## aminated (001)-oriented monoclinic HfO2 with surface densities of 3.8 nm⁻² for bridging NH2 and 3.8 nm⁻² for bridging OH, surface O atom (bonded to 2 Hf, and to Hf of the adsorbate; accepting an H bond from O; 0.3 Å below the adsorbate-free surface's top heavy atom) beside intact adsorbed Hf(NMe2)4, coverage 0.95 per nm²
PBEsol ΔSCF on r2SCAN+rVV10 geometries results
remark: its lab check passed, but had no case like this; the surface is metastable, as it has a lower form; at best metastable, as a reacted form is lower
EB(O 1s) (adsorbate-free surface E_vac = 0, calibrated to one experimental line): 534.87 eV
ΔEB(O 1s) relative to the substrate line: 0.06 eV

## α-cristobalite SiO2 (101) with silanol number αOH = 4.9 nm⁻² (single silanols), surface O atom (bonded to H and Si, and to Mg of the adsorbate; 0.5 Å below the adsorbate-free surface's top heavy atom) beside the adsorbed product of the step O-Mg(EtCp)* + O3 → O-Mg(EtCpO3)* (earlier: Mg(EtCp)2 binds at O-H and loses EtCp as EtCpH), coverage 0.61 per nm²
r2SCAN ΔSCF on r2SCAN+rVV10 geometries results
remark: its lab check passed, but had no case like this; the product may have lower forms
EB(O 1s) (adsorbate-free surface E_vac = 0, calibrated to one experimental line): 538.23 eV
ΔEB(O 1s) relative to the substrate line: 0.26 eV
initial-state contribution to the O 1s core-level shift relative to the substrate peak: 0.53 eV
final-state relaxation term in BE(O 1s) − BE(substrate O 1s): -0.27 eV